Calculated properties

According to r²SCAN+rVV10, the (20-1) surface of HgSnS in P21/m has a surface formation energy of 0.27 J/m².

At the r²SCAN level, the O6 Sn2 Tc1(010) surface in Pbcn, no. 60 shows a surface formation energy of 1.56 J/m².